Ta3Pd in Cmmm, (010) surface, 11.0 Å film by r2SCAN -> surface energy σ 2.46 J m⁻²
orthorhombic Au-Ag-Ga compound Au₅Ag₆Ga in Immm, orthorhombic, (001) facet, 11.9-Å-thick slab by PBEsol -> surface energy σ 1.15 J m⁻²